- first transition state in the aqueous cleavage of the Ta-N bond of TaO(OH)2-NHTaO(OH)2 (a cluster model of the oxidised surface of a nitride of Ta) by H3PO4, 3 further explicit waters, etchant at 1 mol/L, a path on which the metal first binds the new group; at this point: Ta-O forms: B3LYP-D4/C-PCM d(Ta–N) for the bond to the leaving group 2.234 angstrom, imaginary frequency magnitude 85 cm^-1, tantalum–oxygen separation along the forming bond 3.239 angstrom, angle θ between the incipient bond and the bond to the leaving group (LG) 89 degrees
- gaseous Ta(NEt2), name: (diethylamido)tantalum: ωB97X-D3(BJ) Ta–N distance 1.930 angstrom
- gaseous Ta(NtBu)(OH)3⁺, doublet, cation of: (tert-butylimido)trihydroxotantalum: ωB97X-D3(BJ) Ta–N distance 1.884 angstrom, shortest center-to-ligand Ta-O distance 1.841 angstrom, center-to-ligand d_max(Ta–O) 1.854 angstrom, smallest N–Ta–O valence angle 106 degrees, largest nitrogen–tantalum–oxygen bond angle 111 degrees, min ∠O-Ta-O 108 degrees
- reactant complex of the gas-phase ligand exchange Ta((CH3)3CN)(N(CH3)2)3 + AlH3 → TaH((CH3)3CN)(N(CH3)2)2 + AlH2(N(CH3)2), total electron spin 0: ωB97X-D3(BJ) Ta–N separation for the bond that undergoes scission in the reaction 1.98 angstrom, tantalum-nitrogen bond order from Mayer analysis for the bond that the reaction breaks 1.19, Al–H separation for the bond that undergoes scission in the reaction 1.68 angstrom, aluminum-hydrogen bond order from Mayer analysis for the bond that the reaction breaks 0.58, Ta-H bond distance (bond that forms during the reaction) 2.08 angstrom, Ta-H MBO (bond formed on reaction) 0.36
- gaseous Ta(NtBu)Br2⁻, singlet, anion of: dibromo(tert-butylimido)tantalum: ωB97X-D3(BJ) (remark: a ground state's spin is unsure) Ta–N distance 1.765 angstrom, centre-to-ligand Ta–Br distance 2.508 angstrom, angle Br-Ta-Br 133 degrees, smallest Br–Ta–N valence angle 113 degrees, largest bromine–tantalum–nitrogen bond angle 114 degrees
- protolytic cleavage of a ligand from TaF5 by HN(CH3)2 yielding Ta(N(CH3)2)F4 and HF in the gas phase: ωB97X-D3(BJ) interatomic distance R(Ta-N) of the newly created bond in the first product 1.93 angstrom, Mayer bond order of the first product's new tantalum–nitrogen bond 1.24, Ta Hirshfeld charge (first product) 0.91 e, length of the new hydrogen–fluorine bond in the second reaction product 0.93 angstrom, Mayer bond order of the new H-F bond in the second product 0.97
- gaseous Ta(NEt)I3⁺, doublet, cation of: (ethylimido)triiodotantalum: ωB97X-D3(BJ) Ta–N distance 1.843 angstrom, shortest center-to-ligand Ta-I distance 2.545 angstrom, center-to-ligand d_max(Ta–I) 2.558 angstrom, min ∠I-Ta-I 111 degrees, largest I–Ta–I bond angle 114 degrees, smallest I–Ta–N valence angle 102 degrees
- gaseous Ta(NtBu)Cl⁺, doublet, cation of: (tert-butylimido)chlorotantalum: ωB97X-D3(BJ) Ta–N distance 1.711 angstrom, Ta–Cl distance 2.222 angstrom, θ(Cl–Ta–N) 105 degrees